First-principles data

We ran r²SCAN+rVV10 on MgGa2S4 (space group I-4) (temperature: 300) and found that its r2SCAN-BTE phonon thermal conductivity at 300 K, maximised over all directions is 13.00 W/m·K, its κ_L (avg., isotopically pure, 300 K, r2SCAN-BTE) is 10.34 W/m·K, its fractional four-phonon contribution to the inverse lifetime of heat-carrying phonons at 300 K from Boltzmann transport theory at the r2SCAN level is 7.0 %, its κ-weighted median phonon MFP (r2SCAN, BTE, 300 K) is 85.4 nm, its κ_lat along the a axis at 300 K from the phonon Boltzmann equation in r2SCAN is 8.76 W/m·K and its lattice thermal conductivity along the b axis at 300 K (BTE, r2SCAN) is 8.76 W/m·K.

When CaInON (space group Pca21) is calculated with r2SCAN meta-GGA, the r2SCAN-BTE phonon thermal conductivity at 300 K, maximised over all directions is 21.11 W/m·K.

When LuMoO4 (space group P-1, No. 2) (temperature: 300) is calculated with r2SCAN meta-GGA, the r2SCAN-BTE phonon thermal conductivity at 300 K, maximised over all directions is 9.80 W/m·K, the κ_L (avg., isotopically pure, 300 K, r2SCAN-BTE) is 7.79 W/m·K, the fractional four-phonon contribution to the inverse lifetime of heat-carrying phonons at 300 K from Boltzmann transport theory at the r2SCAN level is 3.8 %, the κ-weighted median phonon MFP (r2SCAN, BTE, 300 K) is 42.6 nm, the κ_lat along the a axis at 300 K from the phonon Boltzmann equation in r2SCAN is 8.38 W/m·K and the lattice thermal conductivity along the b axis at 300 K (BTE, r2SCAN) is 7.93 W/m·K.

When AlSiTe3 (space group P-31m, No. 162) is calculated with r²SCAN+rVV10, the r2SCAN-BTE phonon thermal conductivity at 300 K, maximised over all directions is 6.53 W/m·K.